SrCdZnSb2 (P3m1), temperature: 300 by Boltzmann equation in PET-MAD, on a structure that the potential relaxed and DFT didn't => proportion of lattice thermal conductivity due to interband phonon tunnelling at 300 K (Boltzmann transport, machine-learned interatomic potential) 8.01 %, four-phonon scattering rate normalized to the total rate for heat-carrying phonons at 300 K (BTE with MLP force constants) 9.8 %, phonon MFP at 50% of cumulative κL at 300 K from the Boltzmann transport equation with an MLIP 25.5 nm, κph(300 K) along a from Boltzmann transport with a machine-learned force field 1.75 W/(m·K), BTE-calculated LTC along the b axis at 300 K using a machine-learning force field (MLFF) 1.75 W/(m·K), lattice contribution to the c-axis thermal conductivity at 300 K from Boltzmann transport theory with a machine learning potential (MLP) 0.88 W/(m·K)
LiIn3GaP3TeS (Imm2), temperature: 300 by Boltzmann equation in PET-MAD, on a structure that the potential relaxed and DFT didn't => proportion of lattice thermal conductivity due to interband phonon tunnelling at 300 K (Boltzmann transport, machine-learned interatomic potential) 0.37 %, four-phonon scattering rate normalized to the total rate for heat-carrying phonons at 300 K (BTE with MLP force constants) 16.3 %, phonon MFP at 50% of cumulative κL at 300 K from the Boltzmann transport equation with an MLIP 142.5 nm, κph(300 K) along a from Boltzmann transport with a machine-learned force field 20.73 W/(m·K), BTE-calculated LTC along the b axis at 300 K using a machine-learning force field (MLFF) 19.65 W/(m·K), lattice contribution to the c-axis thermal conductivity at 300 K from Boltzmann transport theory with a machine learning potential (MLP) 6.17 W/(m·K)
BaSn7S8 (Cm), temperature: 300 by Boltzmann equation in PET-MAD, on a structure that the potential relaxed and DFT didn't => proportion of lattice thermal conductivity due to interband phonon tunnelling at 300 K (Boltzmann transport, machine-learned interatomic potential) 20.58 %, four-phonon scattering rate normalized to the total rate for heat-carrying phonons at 300 K (BTE with MLP force constants) 11.6 %, phonon MFP at 50% of cumulative κL at 300 K from the Boltzmann transport equation with an MLIP 15.1 nm, κph(300 K) along a from Boltzmann transport with a machine-learned force field 1.07 W/(m·K), BTE-calculated LTC along the b axis at 300 K using a machine-learning force field (MLFF) 1.39 W/(m·K), lattice contribution to the c-axis thermal conductivity at 300 K from Boltzmann transport theory with a machine learning potential (MLP) 0.53 W/(m·K)
YNb3O6 (P-62m), temperature: 300 by Boltzmann equation in PET-MAD, on a structure that the potential relaxed and DFT didn't => proportion of lattice thermal conductivity due to interband phonon tunnelling at 300 K (Boltzmann transport, machine-learned interatomic potential) 0.63 %, four-phonon scattering rate normalized to the total rate for heat-carrying phonons at 300 K (BTE with MLP force constants) 2.8 %, phonon MFP at 50% of cumulative κL at 300 K from the Boltzmann transport equation with an MLIP 70.6 nm, κph(300 K) along a from Boltzmann transport with a machine-learned force field 37.45 W/(m·K), BTE-calculated LTC along the b axis at 300 K using a machine-learning force field (MLFF) 37.45 W/(m·K), lattice contribution to the c-axis thermal conductivity at 300 K from Boltzmann transport theory with a machine learning potential (MLP) 17.67 W/(m·K)
Be2GeO4 (R-3), temperature: 300 by Boltzmann equation in PET-MAD, on a structure that the potential relaxed and DFT didn't => proportion of lattice thermal conductivity due to interband phonon tunnelling at 300 K (Boltzmann transport, machine-learned interatomic potential) 1.76 %, four-phonon scattering rate normalized to the total rate for heat-carrying phonons at 300 K (BTE with MLP force constants) 2.4 %, phonon MFP at 50% of cumulative κL at 300 K from the Boltzmann transport equation with an MLIP 242.4 nm, κph(300 K) along a from Boltzmann transport with a machine-learned force field 26.03 W/(m·K), BTE-calculated LTC along the b axis at 300 K using a machine-learning force field (MLFF) 26.03 W/(m·K), lattice contribution to the c-axis thermal conductivity at 300 K from Boltzmann transport theory with a machine learning potential (MLP) 39.94 W/(m·K)
NaInO2 (R-3m), temperature: 300 by Boltzmann equation in PET-MAD, on a structure that the potential relaxed and DFT didn't => proportion of lattice thermal conductivity due to interband phonon tunnelling at 300 K (Boltzmann transport, machine-learned interatomic potential) 1.86 %, four-phonon scattering rate normalized to the total rate for heat-carrying phonons at 300 K (BTE with MLP force constants) 8.2 %, phonon MFP at 50% of cumulative κL at 300 K from the Boltzmann transport equation with an MLIP 27.5 nm, κph(300 K) along a from Boltzmann transport with a machine-learned force field 13.61 W/(m·K), BTE-calculated LTC along the b axis at 300 K using a machine-learning force field (MLFF) 13.61 W/(m·K), lattice contribution to the c-axis thermal conductivity at 300 K from Boltzmann transport theory with a machine learning potential (MLP) 5.52 W/(m·K)
RbAlO2 (Pbca), temperature: 300 by Boltzmann equation in PET-MAD, on a structure that the potential relaxed and DFT didn't => proportion of lattice thermal conductivity due to interband phonon tunnelling at 300 K (Boltzmann transport, machine-learned interatomic potential) 56.32 %, four-phonon scattering rate normalized to the total rate for heat-carrying phonons at 300 K (BTE with MLP force constants) 16.3 %, phonon MFP at 50% of cumulative κL at 300 K from the Boltzmann transport equation with an MLIP 1.4 nm, κph(300 K) along a from Boltzmann transport with a machine-learned force field 1.74 W/(m·K), BTE-calculated LTC along the b axis at 300 K using a machine-learning force field (MLFF) 2.03 W/(m·K), lattice contribution to the c-axis thermal conductivity at 300 K from Boltzmann transport theory with a machine learning potential (MLP) 1.93 W/(m·K)
KAlSi7P2 (P2_1/m), temperature: 300 by Boltzmann equation in PET-MAD, on a structure that the potential relaxed and DFT didn't => proportion of lattice thermal conductivity due to interband phonon tunnelling at 300 K (Boltzmann transport, machine-learned interatomic potential) 2.38 %, four-phonon scattering rate normalized to the total rate for heat-carrying phonons at 300 K (BTE with MLP force constants) 10.3 %, phonon MFP at 50% of cumulative κL at 300 K from the Boltzmann transport equation with an MLIP 33.0 nm, κph(300 K) along a from Boltzmann transport with a machine-learned force field 17.29 W/(m·K), BTE-calculated LTC along the b axis at 300 K using a machine-learning force field (MLFF) 19.73 W/(m·K), lattice contribution to the c-axis thermal conductivity at 300 K from Boltzmann transport theory with a machine learning potential (MLP) 5.43 W/(m·K)